cubic Ti3Sb
functional: LAK
mean density of states in a window of roughly ±0.2 eV centred on EF: 1.557 states/eV per atom